Within PBE0, the $\mathrm{Nb_{Zr}}$–$\mathrm{Mg_{Zr}}$ complex in m-zirconia (remark: the host may rearrange around Mg_Zr–Nb_Zr(+2); the host may rearrange around Mg_Zr(+1)) is found to have a binding energy (positive if they attract) (Mg_Zr(+1) + Nb_Zr(+1) → Mg_Zr–Nb_Zr(+2)) of 0.01 eV.
Interstitial Al in InAl3As4 [P-43m] was studied in r2SCAN with HSE06 band edges (remark: further charges may be stable), where its transition level above valence band (+3/+2) equals 0.95 eV, its transition level below conduction band (+3/+2) equals 1.23 eV, its transition level above valence band (+2/+1) equals 1.09 eV, its transition level below conduction band (+2/+1) equals 1.09 eV, its transition level above valence band (+1/0) equals 2.09 eV and its transition level below conduction band (+1/0) equals 0.09 eV.